Computed values

| Formula | Symmetry | Functional | Result |
|---|---|---|---|
| BAl2N2As | P3m1 | DFT-HSE06 | formation energy -0.9 eV per atom |
| Sc2Hf2Pd9Pt3 | C2/m, no. 12 | r2SCAN-L | calculated band gap 0.0 eV |